Computed values

Compound & Case & Functional & Remark & Result \\
\hline
Cl-Si(100) surface (2×1, 1 Cl on each dimer atom) & etch step Cl2(g) → Cl (on the site's neighbour Si) + Cl (on the site's own Si), with the surface's Si-Si parted (the first reaction of Cl2 near the Si-O back bond of (*O)(*Si)(*SiCl)SiCl; O inserted in one of its back bonds), A_cell = 1.18 nm² & r2SCAN+rVV10 & its k-points omit Γ, so the gap may be too wide & HOMO level of the slab before the etch step (E_vac = 0) -6.27 eV; slab LUMO energy vs. vacuum before the reaction step -4.56 eV \\
uncovered GaN (10-10) crystal face & etch step CH2F2(g) → CH2F (on 1 N) + F (on 1 Ga) (CH2F2 breaking its C-F bond), A_cell = 0.99 nm² & r2SCAN+rVV10 & - & HOMO level of the slab before the etch step (E_vac = 0) -5.88 eV; slab LUMO energy vs. vacuum before the reaction step -3.96 eV; out-of-plane dipole change per cell at the transition state (relative to the surface before reaction, positive outwards) 0.16 e Å \\
amorphous Al2O3 with 7.2 OH per nm² & full inhibitor layer of HCOOH (bound by HCOOH + OH* → CHO2* + H2O), 1.11 nm² cell, 4.5 molecules per nm² & r2SCAN+rVV10 & one patch of a glass that a learned potential made; sensitive to the site; the slab has a lower form & vacuum-aligned highest occupied level of the slab -6.69 eV; conduction-band edge of the slab with respect to the vacuum level -2.08 eV \\
fluorinated monoclinic ZrO2(-111), with 18.0 F per nm² & etch step *ZrF4 + *O + HF(g) + HF(g) → *ZrF4-F + *O-H + HF(g) (HF splitting its H-F bond over ZrF4 and O, with a second HF as the proton's relay), at a site with one Zr that starts bonded to O at 1.97, O at 1.99, O at 2.24, F at 2.02, F at 2.07, F at 2.16 and F at 2.36 Å, 1.33 nm² cell & r2SCAN+rVV10 & the surface is metastable, as it has a lower form & vacuum-referenced energy of the slab's highest occupied state after reaction and desorption of any volatile product -9.72 eV; vacuum-aligned lowest unoccupied level of the product slab, free of gaseous products -5.11 eV; change in outward dipole moment per cell after the reaction step and removal of any gaseous product, relative to the surface before the step -0.10 e Å \\
α-cristobalite SiO₂ cut along the (101) plane and hydroxylated to 4.9 Q³ Si–OH groups per nm² & etch step (*O)Si(OH)3 + HF(g) → *OH + SiF(OH)3(g) (HF breaking the last Si-O back bond; once the site has reacted with 2 H2O), A_cell = 1.63 nm² & r2SCAN+rVV10 & - & vacuum-referenced energy of the slab's highest occupied state after reaction and desorption of any volatile product -7.86 eV; vacuum-aligned lowest unoccupied level of the product slab, free of gaseous products -1.39 eV; change in outward dipole moment per cell after the reaction step and removal of any gaseous product, relative to the surface before the step 0.27 e Å \\
(0001) face of beta-Si₃N₄ carrying 6.0 NH₂ and 6.0 NH groups per square nanometer & etch step (*N)2(*NH)SnF + H2O(g) → (*N)2SnF(OH)···*NH2 (H2O adding across the Sn-N back bond (to *NH); Sn in place of the reacting Si atom), A_cell = 1.50 nm² & r2SCAN+rVV10 & - & HOMO level of the slab before the etch step (E_vac = 0) -4.54 eV; slab LUMO energy vs. vacuum before the reaction step -0.92 eV; out-of-plane dipole change per cell at the transition state (relative to the surface before reaction, positive outwards) -0.03 e Å \\
wurtzite ZnO(10-10) with 8.9 H/nm² adsorbed on the bare surface & 1.34 nm² slab cell & r2SCAN+rVV10 & - & highest occupied energy level of the slab with respect to vacuum -6.48 eV; E_CBM − E_vac of the slab -5.07 eV \\
Si(001)-(2×1):H & reaction GeH3SiH3(g) + H* → GeH3* + SiH4(g) (exchange with a surface group; the molecule's Ge atom gives one of its own H atoms to the leaving group, and takes the surface's) at a surface Ge atom next to Ge, A_cell = 2.36 nm² & r2SCAN+rVV10 & its k-points omit Γ, so the gap may be too wide & E_HOMO (slab, vs. vacuum, before reaction) -5.38 eV; energy of the slab's lowest unoccupied state relative to the vacuum level before reaction -3.39 eV; E_HOMO − E_vac of the slab after the reaction step with any gaseous product removed -5.37 eV; lowest unoccupied energy level of the product slab with respect to vacuum, without any gaseous by-product -3.38 eV \\
OH-terminated amorphous Ta₂O₅ (4.7 OH nm⁻²) & inhibitor layer of (dimethylamino)trimethylsilane (bound by SiMe3(NMe2) + H* → SiC3H9* + C2H7N), lateral cell area 1.27 nm², 0.8 molecules per square nanometre & r2SCAN+rVV10 & one patch of a glass that a learned potential made; the slab has a lower form & vacuum-aligned highest occupied level of the slab -6.54 eV; conduction-band edge of the slab with respect to the vacuum level -2.77 eV \\
initially bare diamond(100), with symmetric dimers (2×1), after adsorbing 11.9 F per nm² & 1.01 nm² cell & r2SCAN+rVV10 & r2SCAN+rVV10's magnetism here may be an artefact; this method missed its lab check on level shifts & highest occupied energy level of the slab with respect to vacuum -7.76 eV; E_CBM − E_vac of the slab -4.85 eV \\
HfO₂(-111) in the monoclinic phase, hydroxylated, with 2.3 atop and 2.3 bridge-site OH per nm² and 1.5 OH per nm² exchanged for F & 1.31 nm² slab cell & HSE06//r2SCAN+rVV10 & - & highest occupied energy level of the slab with respect to vacuum -7.83 eV; E_CBM − E_vac of the slab -1.90 eV \\
Ge(100)-(2×1), with one H on each dimer atom & etch step (*Ge)2GeF2 + H2O(g) → (*Ge)GeF2(OH) + *GeH (H2O breaking the Ge-Ge back bond; once the site has reacted with 1 HF), 1.28 nm² cell & r2SCAN+rVV10 & its k-points omit Γ, so the gap may be too wide & HOMO level of the slab before the etch step (E_vac = 0) -5.26 eV; slab LUMO energy vs. vacuum before the reaction step -3.79 eV \\
AlN(10-10), with one NH2 on each top Al and one H on each top N & reaction N-AlMe(OiPr)* + N → N-Al(OiPr)(CH2)* + NH (hydrogen abstraction by a radical; following N-H* + AlMe2(OiPr) → N-AlMe(OiPr)* + CH4; the grafted Al is bonded to one N and one NH2 of the surface), 0.93 nm² cell & r2SCAN+rVV10 & - & E_HOMO (slab, vs. vacuum, before reaction) -5.24 eV; energy of the slab's lowest unoccupied state relative to the vacuum level before reaction -1.06 eV; surface-normal dipole of the simulation cell at the TS minus that of the surface before reaction (positive outwards) -0.18 e Å \\